Simulation summary

CHGNet 0.3.0 (machine-learned potential) run on Cd4O4PY (#123), +1.6% biaxial strain in the (001) plane finished: ΔE vs. the undeformed cell = 4.824 meV atom⁻¹, mean biaxial stress (tension positive) = 2.747 GPa
HSE06@PBE run on Ag3CsO2 (#164), +1.6% biaxial strain in the (0001) plane finished: theoretical smallest valence-to-conduction band gap at the same k-point = 2.663 eV
rigid-ion Morse (force field) run on Ba2O9SrTi3 (#65), -1.6% uniaxial strain along [100] finished: ΔE vs. the undeformed cell = 2.503 meV atom⁻¹, stress along the uniaxial loading direction (positive for tension) = -4.016 GPa
MACE-MPA-0 (machine-learned potential) run on AgInNi2 (#187) finished: stiffness matrix element C44 = 30.48 GPa, ν (Hill average) = 0.353, polycrystalline longitudinal sound velocity = 4.015 km/s, isotropic aggregate VS = 1.913 km/s, Debye temperature ΘD from the average sound velocity = 250.8 K